First-principles data

Q: What does r2SCAN+rVV10 give for an In dopant on a Cd site (next to 3 S and 1 Te) in Cd$_{2}$MgZnS$_{3}$Te in Pm (1 in 8) (remark: doubtful: it includes the strain energy of another functional's geometry)?
A: The substitution energy is 1.3 eV.

Task: estimate the DFT (PBE) result for a P dopant on a Te site in ZrGeTe in P4/nmm (1 in 8).
Answer: lattice constant a 3.851 Å and mean distance between the dopant and its 9 nearest neighbours 3.165 Å

Task: estimate the HSE06@PBE result for hafnium silicate(010) surface in Cmmm (9.8 Å film).
Answer: calculated band gap 3.1 eV
Experiment gives bulk HfSiO4 (amorphous) a band gap of 6.0 eV.

Q: What does DFT (PBE) give for orthorhombic nickel germanide(100) surface in Pnma (8.1 Å film)?
A: The mean nearest-neighbour (NN) spacing is 2.381 Å, the distance between the top and bottom atomic planes of the slab is 7.336 Å and the min. internuclear distance is 2.339 Å.

Task: estimate the DFT (PBE) result for Sr$_{3}$CrN$_{3}$(0001) surface in P6$_{3}$/m (13.1 Å film) (remark: doubtful).
Answer: specific surface energy 0.6 J/m2

Task: estimate the r2SCAN meta-GGA result for KAlTe2 in I4/mcm.
Answer: ΔE$_{f}$ -1.0 eV per atom

Task: estimate the PET-MAD-S 1.6 (machine-learned potential) result for ScBSe$_{3}$ in I-4m2.
Answer: G$_{H}$ 43.16 GPa, modulus of elasticity (Hill average) 109.5 GPa, C$_{11}$ 151.9 GPa, C$_{12}$ 70.56 GPa, C$_{13}$ 30.11 GPa and C$_{33}$ 148.0 GPa

Q: What does DFT (PBEsol) give for a neutral Ta-on-Zn antisite defect (site 1 of 2) in Zn$_{3}$Ta$_{2}$O$_{8}$ in C2/c (26-atom cell) (remark: doubtful: the moment doesn't fit the electron count, so bands are partly filled on this k-mesh)?
A: The net spin magnetization integrated over the cell is 0.545 Bohr magnetons and the maximum local spin moment is 0.195 Bohr magnetons.